HfZrO4 [Pc], Sc substituting for Hf adjacent to Ta substituting for Hf, polar orthorhombic phase, Hf and Zr in alternate (001) planes, charge +1, spin 1/2, about C1 symmetry, nucleus: Zr with 7 O at 2.02 to 2.27 Å, 2.27 Å from the atom with the most spin | PBEsol on HSE06 geometries (remark: the isotropic part is numerically unsure by about 3 MHz; the isotropic part lacks core polarization) | isotropic hyperfine parameter a for zirconium-91 4.82 MHz
monoclinic ZrO2, Cl substituting for O adjacent to Y substituting for Zr, charge +1, spin 1/2, on the O site with 3 Zr at a mean 2.09 Å, about C1 symmetry, nucleus: Zr with 6 O at 2.04 to 2.23 Å and 1 Cl at 2.57 Å, 4.92 Å from the atom with the most spin | r²SCAN on HSE06 geometries (remark: this charge is never the stable one; the isotropic part is numerically unsure by about 3 MHz; the isotropic part lacks core polarization; in a test radical the isotropic part was over 25% off the all-electron value) | isotropic hyperfine parameter a for zirconium-91 -8.45 MHz
monoclinic HfO2 [P21/c], Si substituting for Hf adjacent to Zr substituting for Hf, charge -1, spin 1/2, about C1 symmetry, nucleus: Zr with 7 O at 2.09 to 2.22 Å, part of the defect, 3.33 Å from the atom with the most spin | DD-PBE0 on HSE06 geometries (remark: the isotropic part is numerically unsure by about 3 MHz; the isotropic part lacks core polarization) | isotropic hyperfine parameter a for zirconium-91 2.88 MHz
ZrSiO4 [I41/amd], Al substituting for Si, charge 0, spin 1/2, about Cs symmetry, nucleus: Zr with 8 O at 2.07 to 2.30 Å, 2.22 Å from the atom with the most spin | r²SCAN on HSE06 geometries (remark: a lower, rearranged state exists; the isotropic part is numerically unsure by about 3 MHz; the isotropic part lacks core polarization; in a test radical the isotropic part was over 25% off the all-electron value) | isotropic hyperfine parameter a for zirconium-91 7.15 MHz